First-principles data

second transition state in the aqueous cleavage of the Si-Si bond of Si(NH2)3-SiH3 (a cluster model of silicon-rich nitride) by water, 3 further explicit waters, in pure water, associative path; at this point: Si-Si breaks by ωB97M-V/SMD//B3LYP-D4 => Wiberg bond index of the Si–Si bond to the leaving group 0.17, IAO partial charge of the central Si 1.77 e, leaving Si atom charge (IAO) -0.28 e